Simulation summary

monoclinic Ti3Nb2Mo intermetallic (C2/m, No. 12), (20-1) surface by r²SCAN → work function Φ 3.52 eV
orthorhombic lithium orthotitanate (Cmcm, No. 63) by r²SCAN → bulk elastic modulus 86 GPa
BaS2 (C2/c), (111) surface by r²SCAN → E_surf 0.36 J/m²
orthorhombic iron boride Fe2B7 (Pbam, No. 55) by r²SCAN → bulk elastic modulus 267 GPa
monoclinic iron chromium sulfide (C2/m, No. 12) by HSE06 → calculated bandgap energy 1.58 eV
orthorhombic hafnium aluminum oxide Hf3AlO (Cmcm, No. 63) by r²SCAN → ρ 11.71 g/cm3, signed distance to the hull of all other phases (positive above) 47 meV/atom, cohesive energy 6.47 eV per atom, N(E_F) 0.48 per eV per atom
Fe3Si (I-42m), (310) surface by r²SCAN → E_surf 2.03 J/m²
tetragonal CsNa6Hg4 intermetallic (P4/mmm, No. 123) by r²SCAN → minimum plasma frequency over polarization directions 2.45 eV, second-largest principal plasma energy ħω_p as a fraction of the largest 0.80, solar absorption efficiency of a flat surface 43 %, T_vis (daylight, 10 nm thick film) 59 %, −ε′/ε″ (350 nm) 0.27, reflectivity at 350 nm 38 %
orthorhombic lutetium manganese oxide LuMn2O5 (Pbam, No. 55), (100) surface by r²SCAN → ionization potential 5.42 eV
rhombohedral PZO (R-3, No. 148) by AMSET without the carriers' screening of phonons (r²SCAN's bands fitted to HSE06's, with spin-orbit coupling) → relative contribution of polar optical phonons to hole scattering in the pure crystal at 900 K 98 %, best-to-worst-axis S²σ ratio at 900 K from AMSET, at the hole concentration that maximises the best-axis S²σ 11.5, peak thermoelectric power factor (PF) for holes along the most favorable axis calculated with AMSET at 900 K 3.9 μW/(cm K²), electrical conductivity σ computed with AMSET for 10¹⁹ cm⁻³ hole doping at 900 K 5 S/cm, μ_p from AMSET at 900 K and 10¹⁹ holes/cm³ 3 cm² V⁻¹ s⁻¹
triclinic TeSeBr (P-1, No. 2) by Boltzmann equation in r²SCAN+rVV10 → off-diagonal share of the lattice thermal conductivity at 300 K from r2SCAN Boltzmann transport 9.19 %, mean relative phonon linewidth at 300 K (BTE, r2SCAN) 4.46 %
hexagonal BaPdBi intermetallic (P-6m2, No. 187) by r²SCAN → shear modulus 17 GPa, E 45 GPa
monoclinic TbMoO4Cl (C2/m, No. 12) by HSE06 (remark: 4f levels left out) → calculated bandgap energy 3.82 eV
cubic vanadium aluminum germanide V6AlGe (Pm-3, No. 200) by r²SCAN (remark: the magnetic order is undecided) → maximum local magnetic moment 0.29 Bohr magnetons, μ_0M_s 0.26 T, magnitude of the spin polarisation P at the Fermi energy 25 %, FM stabilisation energy against the most favourable competing order 0.0 meV per magnetic atom
aluminum arsenide by HSE06 → calculated lowest direct bandgap 2.93 eV; vs measured: smallest direct gap 3.02 eV (zincblende, 300 K)
monoclinic CuGa2(SeO3)4 (P21/c, No. 14) by r²SCAN+U+rVV10 → ρ 4.61 g/cm3, signed distance to the hull of all other phases (positive above) -15 meV/atom
zinc-blende BeS (F-43m) by r²SCAN → maximum directional lattice thermal conductivity at 300 K from the Boltzmann transport equation with r2SCAN 149.96 W/(m K)
hexagonal hafnium molybdenum phosphide HfMoP (P-62m, No. 189) by r²SCAN+rVV10 → current spin polarization P (majority minus minority) 0.00 %, rms group velocity of electrons at the Fermi energy 3.51 10⁵ m/s, lowest intraband plasma frequency over all polarization directions 2.12 eV, product of bulk resistivity and electron mean free path 27.6 10⁻¹⁶ Ω m², (ρλ)_min (best transport axis) 16.8 10⁻¹⁶ Ω m², ρ_0λ along the worst transport axis 40.5 10⁻¹⁶ Ω m²
monoclinic Zn2Sn2SbP3 (C2, No. 5), (31-1) surface by r²SCAN (remark: may be polar) → E_surf 0.73 J/m²
CsCl-type ZrZn by r²SCAN, from the optical spectrum → intraband plasma energy ħω_p 2.04 eV
orthorhombic BaCo(PO4)F (P212121, No. 19) by r²SCAN+U → ρ 4.87 g/cm3, signed distance to the hull of all other phases (positive above) -12 meV/atom
tetragonal Ir2AgGa intermetallic (P4/mmm, No. 123) by r²SCAN → ρ 15.72 g/cm3, signed distance to the hull of all other phases (positive above) 270 meV/atom, cohesive energy 4.94 eV per atom, N(E_F) 0.66 per eV per atom
monoclinic strontium calcium oxide Sr5CaO6 (C2/m, No. 12) by r²SCAN → formation energy -3.00 eV per atom
rhombohedral lead tin telluride Pb3SnTe4 (R-3m, No. 166) by HSE06 → calculated lowest direct bandgap 0.89 eV
cubic K3AsSe3 (P213, No. 198), (110) surface by r²SCAN+rVV10 → E_surf 0.32 J/m²
orthorhombic barium bismuth oxide Ba6Bi3O (Cmc21, No. 36) by r²SCAN+rVV10 (remark: the magnetic order is undecided) → maximum local magnetic moment 0.04 Bohr magnetons, μ_0M_s 0.02 T, magnitude of the spin polarisation P at the Fermi energy 66 %
SrMg4Ni (Pmma) by r²SCAN → magnetization M 0.00 μB/atom
hexagonal La2In intermetallic (P63/mmc, No. 194), (11-24) surface by PBEsol → E_surf 0.86 J/m²
CdTeO4 (Pbcn) by HSE06 → calculated lowest direct bandgap 2.96 eV
PrAlGe (I41md) by Meep, on r²SCAN → contrast for dense lines and spaces on the mask 92.3 %, two-pitch best-focus delta of the mask 12.2 nm
tetragonal barium peroxide (I4/mmm, No. 139) by a model fitted to full electron-phonon transport (PBEsol, on bands fitted to HSE06's) → maximum n-type power factor (direction-averaged, from a model fitted to full matrix elements) 1.6 μW/(cm K²)
cubic cesium sodium chromium chloride Cs2NaCrCl6 (Fm-3m, No. 225), anion: Cl by HSE06 → reaction energy for hydrolysis to HCl 0.19 eV per H₂O